DFT results

With RPBE, we obtain for O impurity at the fcc Ir Σ9 (114)[1-10] symmetric tilt GB (0.8 solute atoms per nm²) (remark: the same calculation in r2SCAN missed its lab check; a lower structure may exist) a minimum segregation energy over all sites, relative to the most stable bulk Ir site (negative if bound) of -1.37 eV.